Computed values

crystal & symmetry & system & theory & result \\
\hline
Ba4Sr8Ca & R-3m & - & LDA & net magnetic moment μ 0.0 Bohr magnetons per atom \\
ZnBeTe2 & I-42d & temperature: 300 & Boltzmann equation in r2SCAN & κ$_{l}$,avg at T = 300 K (r²SCAN) 15.89 W/mK; lowest principal lattice thermal conductivity at 300 K from the phonon Boltzmann equation with r2SCAN force constants 15.11 W/mK; κ$_{L}$,max/κ$_{L}$,min at 300 K (r2SCAN, BTE) 1.08; mean fractional phonon linewidth at T = 300 K from r²SCAN Boltzmann transport calculations 0.52 %; r2SCAN BTE coherent share of κ$_{lat}$ at 300 K 0.92 % \\
orthorhombic Au$_{2}$BaGeSe$_{4}$ & I222, no. 23 & - & HSE06 with spin-orbit coupling where it matters, at 300 K & density of states effective mass for electrons m$_{de}$ with the HSE06 hybrid functional 0.44 m0 \\
monoclinic AuAsO$_{4}$ & C2/c, no. 15 & - & r2SCAN+rVV10 & ρ 6.40 g/cm³; E$_{compound}$ − E$_{competing}$ phases -17 meV per atom; cohesive energy per atom 3.83 eV atom⁻¹ \\
(010)-oriented orthorhombic PdGd surface & Cmcm, no. 63 & - & r2SCAN & γ$_{surf}$ 1.0 J/m^2 \\
tetragonal Hf$_{5}$ScSi$_{4}$ & P4/m, no. 83 & - & r2SCAN & frequency of the highest optical mode at q = 0 neglecting LO–TO splitting 408 cm^-1; lowest optical phonon frequency 109 cm^-1; ν(Sc) for oscillation in unison with its own images 230 cm^-1 \\
β-Si$_{3}$N$_{4}$ & P6$_{3}$/m, no. 176 & - & HSE06 & lattice thermal conductivity (LTC) along the highest-LTC direction, HSE06-BTE, 300 K 325.12 W/mK \\
(10$\bar{1}$0)-oriented rhombohedral In$_{2}$Zn$_{3}$S$_{6}$ surface & R3, no. 146 & - & r2SCAN+rVV10 & γ$_{surf}$ 0.7 J/m^2 \\
orthorhombic BeZn$_{2}$O$_{3}$ & Cmc2$_{1}$, no. 36 & - & HSE06 & calculated band gap 4.0 eV \\
trigonal In$_{3}$Pt$_{2}$ & P$\bar{3}$m1, no. 164 & - & the Boltzmann equation for a metal (on r2SCAN's electron-phonon coupling, with PBEsol's spin-orbit correction) & electron mean free path λ at 300 K (r2SCAN, with any SOC correction) 20.0 nm; phonon-limited electrical resistivity at 300 K (r2SCAN, including any spin-orbit correction) 9.81 micro-ohm cm; 300 K resistivity of 8-nm-wide square nanowires from r2SCAN, corrected for spin-orbit interaction where applicable 24.7 micro-ohm cm; τ$_{Drude}$(300 K) 18.8 fs; ratio of worst-direction to best-direction resistivity in r2SCAN, after any SOC correction 2.04; minimum over directions of the phonon-limited resistivity ρ at 300 K (r2SCAN, with SOC correction if any) 8.15 micro-ohm cm \\
La3SmCr4O12 & Pm & - & r2SCAN+U & ΔE$_{f}$ -3.2 eV atom⁻¹ \\
monoclinic ordered SnSe$_{0.5}$S$_{0.5}$ & P2$_{1}$/m, no. 11 & temperature: 300 & Boltzmann equation in r2SCAN+rVV10 & average κ$_{L}$ at 300 K (BTE, r2SCAN) 1.73 W/mK; lowest principal lattice thermal conductivity at 300 K from the phonon Boltzmann equation with r2SCAN force constants 0.88 W/mK; κ$_{L}$,max/κ$_{L}$,min at 300 K (r2SCAN, BTE) 3.40; mean fractional phonon linewidth at T = 300 K from r²SCAN Boltzmann transport calculations 2.10 %; r2SCAN BTE coherent share of κ$_{lat}$ at 300 K 5.00 % \\
Zn3In2Te6 & R3 & - & HSE06 & calculated band gap 1.6 eV \\
orthorhombic ordered MgTe$_{0.75}$Se$_{0.25}$ & Pmn2$_{1}$, no. 31 & - & HSE06 & calculated band gap 3.3 eV \\
V3O6(AsO4) & P-1 & - & r2SCAN+U with the gap of HSE06, with independent particles & thin-film extinction coefficient (k) at λ = 365 nm 0.00; film refractive index at 365 nm 2.30 \\
K3AuTe & Pnma & (121) surface & r2SCAN & γ$_{surf}$ 0.2 J/m^2 \\